HISS run on a Ge dangling bond (backed by two Si and one Ge) near the interface of SiO2 on relaxed Si0.25Ge0.75(001), 0.9 Å into the Si0.25Ge0.75 from interface 1, total charge 0, reaction: Ge-H + H′2 → Ge-H′ + HH′ (remark: one path at one site in one model; the products have a lower arrangement; the same calculation in HSE06 missed its lab check) finished: relative energy of the final state (zero = neutral passivated site alone + H₂ gas) = 0.72 eV